Ti₂NbHfO₈ [Cmm2] / MACE-MPA-0 (machine-learned potential) / lowest zone-center optical phonon frequency (negative if imaginary) 70.75 cm-1
ordered AlP₀.₅As₀.₅ [R3m] / HSE06@PBE / calculated bandgap energy 2.10 eV
ordered TaS₀.₅Se₁.₅ [P3m1] / r2SCAN (remark: doubtful: it includes the strain energy of another functional's geometry) / E_form -0.97 eV/atom
CuNiTi₂ [P2₁/m] / PBE / density of states within about 0.2 eV of the Fermi energy 0.668 states/eV per atom
HfSi5N8 [Pm] / GFN1-xTB (tight binding) / atomic volume 12.0 Å³/atom
CuK₅Se₃ [P6̄2m] / PBEsol (remark: doubtful) / hole effective mass m_h* harmonically averaged over directions 6.692 m0
FeSi-type RuSi [P213] / PBEsol / E_form -0.68 eV/atom; vs experiment: RuSi (phase not stated): formation enthalpy -84.5 kJ/mol (298 K)
Ba-122 (Ba122) / optB88-vdW / E_form -0.55 eV/atom
Al₂InP₃ [P3m1], strained +1.2% in shear between [0001] and [11̄00] / GW (G0W0@LDA) / calculated direct band gap 2.301 eV
PbSn₄Si₃ [Pmm2], constrained to the Sn₄GeSi₃ lattice / LDA / calculated bandgap energy 0.00 eV
ZnNiTi₂ [P4/mmm], constrained to the Ti₂PtZn lattice / PBE / density of states within about 0.2 eV of the Fermi energy 1.331 states/eV per atom / average Fermi velocity 2.059 10⁵ m/s
AlB3N4 [Pmm2] / r2SCAN+rVV10 / calculated direct band gap 3.284 eV
MnFePtNi9 [P4mm] / PBE / E_form -0.09 eV/atom
PtIrGeSi [Pm], biaxially strained by +0.5% in the (010) plane / PET-OMat-S (machine-learned potential) / atomic volume 15.7 Å³/atom
manganese disulfide [Pa3̄], uniaxially strained by -2.25% along [111] / PBEsol / length of lattice vector a 5.421 angstrom / D_calc 4.966 g/cm³ / mean nearest-neighbour distance 2.238 angstrom / shortest Mn nearest-neighbour distance 2.242 angstrom / maximum first-shell bond length around manganese 2.276 angstrom / ⟨ε_⊥⟩ 0.681 %; vs experiment: unstrained MnS2 (hauerite, Pa-3): density 3.46 g/cm³ (from specific gravity)
Pb₃SSeTe [Cm] / PET-OMAD-S (machine-learned potential) / atomic volume 29.6 Å³/atom